Calculated properties

tetragonal PtZnO2 [No. 129] was studied in DFT (PBE), where its calculated band gap Eg equals 0.76 eV.
SnSi4C5 [R3m] (-1.5% uniaxial strain along [11-20]) was studied in r2SCAN meta-GGA, where its calculated band gap Eg equals 1.11 eV.
Within GW (G₀W₀@PBEsol), monoclinic PbGe3Se4 [No. 6] is found to have a calculated band gap Eg of 0.85 eV.
cubic potassium niobate [No. 221] ((110) in-plane biaxial strain of -1.5%) was studied in DFT (PBE), where its calculated band gap Eg equals 1.52 eV.
Within r2SCAN meta-GGA, orthorhombic ZrTaNb2N4 [No. 25] is found to have a calculated band gap Eg of 0.00 eV.
HfSiO4 [P2] (+4.5% shear strain between [001] and [010]) was studied in GLLB-SC, where its calculated band gap Eg equals 8.34 eV. When unstrained HfSiO4 (amorphous) is measured, the band gap is 6.0 eV.
Within HSE06@PBE, TlMgLaMoO6 [F-43m] (on the lattice of KMgLaMoO6) is found to have a calculated band gap Eg of 2.09 eV.
Within GW (G₀W₀@LDA), 2H-molybdenum ditelluride ((0001) in-plane biaxial strain of +1%) is found to have a calculated band gap Eg of 0.93 eV. Measurements on unstrained MoTe2 (2H, P63/mmc) find a band gap of 1.0 eV (indirect, bulk).
rhombohedral InGaO3 [No. 161] was studied in rSCAN, where its calculated band gap Eg equals 2.34 eV. In experiments on InGaO3 (β-Ga2O3 type, C2/m), the band gap is 3.3 eV (approximate).
Within DFT (PBEsol), trigonal La2YSc3O9 [No. 156] is found to have a calculated band gap Eg of 3.03 eV.
Within HSE06 hybrid DFT, monoclinic YAl2Cu3O6 [No. 12] is found to have a calculated band gap Eg of 3.49 eV.
Within r2SCAN+rVV10, tetragonal ZrTiSe4 [No. 115] is found to have a calculated band gap Eg of 0.23 eV.
SnSi3 [Fmm2] (+1.5% biaxial strain in the (010) plane, other dimensions held) was studied in DFT (PBE) (remark: doubtful: so small a gap may close between the k-points), where its calculated band gap Eg equals 0.10 eV.
rhombohedral FeF3 [R-3c] (+3% biaxial strain in the (0001) plane, other dimensions held) was studied in PBE+U, where its calculated band gap Eg equals 3.88 eV.
zinc-blende cadmium sulfide [No. 216] (uniaxially strained by +1.5% along [111], zero transverse strain) was studied in r2SCAN meta-GGA, where its calculated band gap Eg equals 1.29 eV. As measured, unstrained CdS (sphalerite, F-43m) has a band gap of 2.42 eV (298 K).
trigonal ScGe2SbSe5 [No. 156] was studied in rev-vdW-DF2, where its calculated band gap Eg equals 0.59 eV.
trigonal Ti3Ta2NbC6 [No. 156] ((0001) in-plane biaxial strain of +2.4%) was studied in SCAN, where its calculated band gap Eg equals 0.00 eV.
Within DFT-LDA, hexagonal AlB3N4 [No. 187] is found to have a calculated band gap Eg of 3.28 eV.
InGa4AlN6 [Cm] (-1% uniaxial strain along [100]) was studied in HSE06@PBE, where its calculated band gap Eg equals 2.99 eV.
Cs2PbGeI6 [P4/mmm] (at 1.5 GPa) was studied in AM05, where its calculated band gap Eg equals 0.56 eV.
Within DFT (PBEsol), rhombohedral hafnium germanate [No. 166] is found to have a calculated band gap Eg of 4.47 eV.
monoclinic arsenic trisulfide [No. 12] was studied in HSE06 hybrid DFT, where its calculated band gap Eg equals 1.39 eV. Experimentally, As2S3 (phase not stated) has a band gap of 2.44 eV.
zinc-blende AlP [F-43m] was studied in RPBE, where its calculated band gap Eg equals 1.75 eV. When it is measured, the band gap is 2.42 eV (cubic).
Within GW (G₀W₀@PBE), hexagonal LiBaP [No. 187] (using the LiBaAs cell parameters) is found to have a calculated band gap Eg of 1.24 eV.
Within DFT-LDA, monoclinic Cs2Ge2Cl3Br3 [No. 8] is found to have a calculated band gap Eg of 0.25 eV.
Within r2SCAN meta-GGA, tetragonal stannous fluoride [No. 92] ((110) in-plane biaxial strain of +1%) is found to have a calculated band gap Eg of 3.65 eV.
tetragonal PbSrTi2O6 [No. 99] (+3% [110] uniaxial strain) was studied in DFT (PBE), where its calculated band gap Eg equals 1.90 eV. Experimentally, Pb0.5Sr0.5TiO3 (alloy) has an optical gap of 3.55 eV (film).
Within DFT (PBE), a nanosheet of Ni2SeTe (εxx = +2.4%, other strain components zero, x ∥ shortest lattice vector) is found to have a calculated band gap Eg of 0.00 eV.
A nanosheet of SnGeS2Se2 was studied in HSEsol, where its calculated band gap Eg equals 0.86 eV.
Within PW91, tetragonal Y2AgCuCl8 [No. 81] is found to have a calculated band gap Eg of 2.84 eV.
Within DFT-LDA, orthorhombic SrHfMn2Ga10 [No. 47] ((001) in-plane biaxial strain of -1.2%) is found to have a calculated band gap Eg of 0.00 eV.
hexagonal GaBNP [No. 187] ((0001) in-plane biaxial strain of -2.4%) was studied in RPBE+D3, where its calculated band gap Eg equals 0.34 eV.